1. Sc₆RhAl₂ (P6̄2m, #189): DFT-r2SCAN ε_2^inter(3 eV) 11, ε_2^inter(5 eV) 6.5
2. CaPdAgGe₂ (I4̄m2, #119): DFT-r2SCAN ε_2^inter(0.5 eV) 43, ε_2^inter(0.75 eV) 27, ε_2^inter(1 eV) 13, ε_2^inter(1.25 eV) 12, ε_2^inter(1.5 eV) 11, ε_2^inter(2 eV) 8.8
3. La₈As₄Se₃S (R3̄m, #166): r2SCAN+rVV10 ε_2^inter(0.5 eV) 1.7, ε_2^inter(0.75 eV) 0.64, ε_2^inter(1 eV) 0.28, ε_2^inter(1.25 eV) 0.19, ε_2^inter(1.5 eV) 0.23, ε_2^inter(2 eV) 1.1
4. Ca8N (Fm-3m): DFT-r2SCAN ε_2^inter(3 eV) 2.5, ε_2^inter(5 eV) 2.3
5. Ta₄Nb₃W (Pmna, #53): DFT-r2SCAN ε_2^inter(0.5 eV) 42, ε_2^inter(0.75 eV) 13, ε_2^inter(1 eV) 8.1, ε_2^inter(1.25 eV) 8.0, ε_2^inter(1.5 eV) 9.8, ε_2^inter(2 eV) 13
6. Sr₂ZnIn₂ (Amm2, #38): DFT-r2SCAN ε_2^inter(0.5 eV) 49, ε_2^inter(0.75 eV) 39, ε_2^inter(1 eV) 32, ε_2^inter(1.25 eV) 19, ε_2^inter(1.5 eV) 13, ε_2^inter(2 eV) 9.1
7. CoPtSn4 (P4/mmm): DFT-r2SCAN ε_2^inter(3 eV) 16, ε_2^inter(5 eV) 8.6
8. Ca₅LaAu₆ (Cmmm, #65): DFT-r2SCAN ε_2^inter(3 eV) 8.2, ε_2^inter(5 eV) 6.1